GGA-PBEsol run on o-HfO2 (Pca2₁, polar) with 1.56% of O sites vacant and uncompensated, (001) film at 0% biaxial strain, Hf32O63 cell, lowest unconstrained path found for polarization reversal in 32 formula units (remark: not checked against measurements; a path that begins at a vacancy wasn't tried) finished: activation barrier for ferroelectric switching = 34.5 meV per formula unit
r²SCAN run on Pca2₁ HfO2 with 6.25% Nd on cation sites, compensated by vacancies on 1.56% of O sites, ε = 0% (biaxial), (111) film, Hf30Nd2O63 SQS supercell, uniform P reversal along the tetragonal-mediated path (remark: not checked against measurements; the tetragonal structure is distorted) finished: activation barrier for ferroelectric switching = 65.0 meV per formula unit, ΔE(reversed − initial), same dopant site occupancy = 35.2 meV per formula unit, ferroelectric polarization P_s along c, half of the total reversal 2P_s = 46.7 μC/cm²
r²SCAN run on wurtzite GaN with Ca on 16.7% of the cation sites and Hf on 16.7% of the cation sites, (0001) film at -2% biaxial strain, one quasi-random Ga32Ca8Hf8N48 cell, lowest unconstrained path found for polarization reversal in 48 formula units (remark: not checked against measurements) finished: activation barrier for ferroelectric switching = 70.3 meV per formula unit
LDA run on polar Pca2₁ Hf0.5Zr0.5O2 with cation-site fractions of 6.25% Ba and 12.5% Ta, zero pressure, single Hf13Zr13Ta4Ba2O64 SQS realization, uniform (no nucleation or domain walls) switching through the tetragonal phase (remark: not checked against measurements) finished: activation barrier for ferroelectric switching = 40.9 meV per formula unit, ΔE(reversed − initial), same dopant site occupancy = -14.2 meV per formula unit, ferroelectric polarization P_s along c, half of the total reversal 2P_s = 56.6 μC/cm²